The (001) surface of Ni5CuZn2N [P4/mmm] (slab: large) was studied in the study of adsorption in HSE06 (starting from r2SCAN's structures), where its HSE06 adsorption energy of N equals -1.35 eV, its HSE06 adsorption energy of O equals -0.55 eV and its nitrogen adsorption energy minus oxygen adsorption energy with the HSE06 hybrid functional equals -0.80 eV.